{"formula": "VO(BO3)", "sg": "P3", "xc": "r²SCAN", "net magnetization [Bohr magnetons per atom]": 0.00}
{"formula": "AcZrN2", "sg": "P4/nmm", "xc": "r²SCAN", "net magnetization [Bohr magnetons per atom]": 0.00}
{"formula": "Ba2Cu2ThTe5", "sg": "C2/m", "xc": "r2SCAN+rVV10", "net magnetization [Bohr magnetons per atom]": 0.00}
{"formula": "Hf2TiRe", "sg": "Fm-3m", "xc": "r2SCAN+rVV10", "net magnetization [Bohr magnetons per atom]": 0.56}
{"formula": "Lu2O2ICl", "sg": "P4mm", "xc": "r2SCAN+rVV10", "net magnetization [Bohr magnetons per atom]": 0.00}
{"formula": "TlHfTe2", "sg": "P3m1", "xc": "r²SCAN", "net magnetization [Bohr magnetons per atom]": 0.00}
{"formula": "MgTeO4", "sg": "Cmmm", "xc": "r2SCAN+rVV10", "net magnetization [Bohr magnetons per atom]": 0.00}
{"formula": "zirconium triselenide (ZrSe3)", "sg": "P21/m", "xc": "vdW-DF-cx", "net magnetization [Bohr magnetons per atom]": 0.00}
{"formula": "CaLaNi4", "sg": "F-43m", "xc": "r²SCAN", "net magnetization [Bohr magnetons per atom]": 0.00}
{"formula": "CsKMg2F6", "sg": "P-6m2", "xc": "r²SCAN", "net magnetization [Bohr magnetons per atom]": 0.00}
{"formula": "HgZn2F6", "sg": "P-31m", "xc": "r2SCAN+rVV10", "net magnetization [Bohr magnetons per atom]": 0.00}
{"formula": "lanthanum oxyiodide (LaOI)", "sg": "P4/nmm", "xc": "HSE06+D3", "net magnetization [Bohr magnetons per atom]": 0.00}